Simulation summary

Crystal; Symmetry; Case; Functional; Remark; Result; experimental value
Ta2Sn3Te10; P-3m1, trigonal; +3% biaxial strain in the (0001) plane; rev-vdW-DF2; -; "density of electronic states g(E) within roughly 0.4 eV on either side of the Fermi level 0.657 states/eV per atom; strain energy per atom 9.673 meV atom⁻¹; average in-plane stress (σ_xx + σ_yy)/2 (tensile > 0) 1.686 GPa"; -
PtCu6Pb; P-6m2, hexagonal; -; WC; doubtful: the k-mesh, or the interpolation on it, may be too coarse; density of electronic states g(E) within roughly 0.2 eV on either side of the Fermi level 0.248 states/eV per atom; -
CH7F5N6O2S; P-1, triclinic; -; rVV10; -; average electron effective mass 3.18 m₀; -
AgInTe2; I-42d; +0.5% biaxial strain in the (100) plane; PBEsol; -; "strain energy per atom 0.210 meV atom⁻¹; average in-plane stress (σ_xx + σ_yy)/2 (tensile > 0) 0.206 GPa"; -
LaCu2BiO2Te2; Cm; -; PBEsol; doubtful: it relaxed to a cell whose proportions differ from the given one's by over 8%; heat of formation -1.3 eV atom⁻¹; -
LaCoSn6; P4/mmm, tetragonal; at 0.5 GPa; r²SCAN+rVV10; -; density of electronic states g(E) within roughly 0.2 eV on either side of the Fermi level 0.788 states/eV per atom; -
NiB2O4; C2/c; spins parallel; PBE0-1/3; -; maximum local spin moment 1.767 Bohr magnetons; -
RbCuF6; R-3m, rhombohedral; -; PBEsol; -; "direction-averaged hole mass m_h (harmonic mean) 4.206 m₀; arithmetic mean of the Voigt and Reuss shear moduli 3.90 GPa; Hill-averaged Young's modulus 10.85 GPa; second-order elastic constant C11 27.17 GPa; second-order elastic constant C12 13.32 GPa"; -
TaTi5Pt2; P-4m2, tetragonal; -; HSE06; -; calculated band gap 0.0 eV; -
carborundum; P3m1, trigonal; -; optB88-vdW; -; calculated band gap 1.9 eV; SiC (6H, P63mc): band gap = 3.0 eV (300 K, indirect)
vanadium tetraphosphide; C2/c, monoclinic; +0.5% biaxial strain in the (100) plane; LDA; -; density of electronic states g(E) within roughly 0.2 eV on either side of the Fermi level 0.488 states/eV per atom; -
C3H5NO2; P-1, triclinic; -; r²SCAN+rVV10; -; calculated smallest valence-to-conduction band gap at the same k-point 6.059 eV; -
InLaGe2O7; C2/m, monoclinic; -; HSE06; -; calculated band gap 4.6 eV; -
Nb7Mo; P4/mmm, tetragonal; +1.5% biaxial strain in the (110) plane; r2SCAN; -; cell volume per atom 18 Å³ per atom; -
InSiTe3; -; sheet, +1.5% biaxial strain in its plane; HSEsol; -; average electron effective mass 0.33 m₀; -
Sc3Pd2Cu; P-3m1; on the lattice of Sc3Au2Cu; MACE-MPA-0 (machine-learned potential); -; "second-order elastic constant C44 32.22 GPa; ν_H 0.297; longitudinal sound velocity v_l (polycrystalline) 4.363 km s⁻¹; shear sound speed (polycrystalline) 2.345 km s⁻¹; θ_D from the mean sound velocity 291.9 K"; -
iron monosilicide; P21/c, monoclinic; +0.8% uniaxial strain along [100]; vdW-DF2; -; "density of electronic states g(E) within roughly 0.2 eV on either side of the Fermi level 0.916 states/eV per atom; spin polarization around the Fermi energy -40.02 %; maximum local spin moment 0.914 Bohr magnetons; strain energy per atom 0.626 meV atom⁻¹; uniaxial normal stress (compression negative) 2.000 GPa"; -
ScTaCoZn; P4mm; -; MACE-MPA-0 (machine-learned potential); without LO-TO splitting; highest phonon wavenumber at q = 0 (without LO–TO splitting) 173 cm^-1; -
CdAlAsTe; R3m; on the lattice of CdAlSbTe; r2SCAN; -; "second-order elastic constant C33 78.92 GPa; second-order elastic constant C44 21.25 GPa; ν_H 0.191; longitudinal sound velocity v_l (polycrystalline) 3.662 km s⁻¹; shear sound speed (polycrystalline) 2.265 km s⁻¹; θ_D from the mean sound velocity 234.1 K"; -
Zr6SiSb2; P-62m, hexagonal; -; PBEsol; -; "density of electronic states g(E) within roughly 0.2 eV on either side of the Fermi level 0.442 states/eV per atom; arithmetic mean of the Voigt and Reuss shear moduli 65.21 GPa; Hill-averaged Young's modulus 166.9 GPa; second-order elastic constant C11 215.5 GPa; second-order elastic constant C12 97.32 GPa; second-order elastic constant C13 80.76 GPa"; -
Ag3Cu3Pt; Cmcm; +1% biaxial strain in the (100) plane; LDA (VWN); -; density of electronic states g(E) within roughly 0.4 eV on either side of the Fermi level 0.310 states/eV per atom; -
ReWCr10; P-1, triclinic; -; r2SCAN; -; "cell length a 4.785 Å; unit cell dimension b 5.787 Å; c lattice constant 6.307 Å; mass density 10.20 g/cm3; nearest-neighbor distance averaged over all atoms 2.466 Å; shortest bond length from Re to its first coordination sphere 2.531 Å"; -
NbW3S7Se; P3m1, trigonal; -0.75% biaxial strain in the (0001) plane; rev-vdW-DF2; -; "density of electronic states g(E) within roughly 0.4 eV on either side of the Fermi level 0.221 states/eV per atom; strain energy per atom 2.032 meV atom⁻¹; average in-plane stress (σ_xx + σ_yy)/2 (tensile > 0) -2.134 GPa"; -
Ru2PtAl3; P4/mmm, tetragonal; at 10 GPa; SevenNet-l3i5 (machine-learned potential); -; cell volume per atom 13 Å³ per atom; -
Ca2MoO5; C2, monoclinic; -; HSE06; -; calculated band gap 4.5 eV; -
Cu2Ni3Sn2; C2/m, monoclinic; -0.75% biaxial strain in the (001) plane; r2SCAN; -; "maximum first-shell Sn–neighbour separation r_max 2.598 Å; strain perpendicular to the (001) plane 0.805 %"; -
K2MnFCl4; P4/mmm, tetragonal; -; HSE06; -; maximum local spin moment 3.966 Bohr magnetons; -
copper(I) orthovanadate; I-42m, tetragonal; -; RPA@r²SCAN; -; heat of formation -1.3 eV atom⁻¹; -
InGa3PNSb2; Pmm2, orthorhombic; -; PBEsol; -; heat of formation 0.0 eV atom⁻¹; -
IAtCl2; P-1, triclinic; at 0.5 GPa; r²SCAN+D3(BJ); -; cell volume per atom 34 Å³ per atom; -
HfNbGaC; Pm, monoclinic; on the lattice of TaNbGaC; LDA; -; density of electronic states g(E) within roughly 0.2 eV on either side of the Fermi level 0.369 states/eV per atom; -
La3NiN3; P4/mmm; -; vdW-DF-C09; -; calculated band gap 0.0 eV; -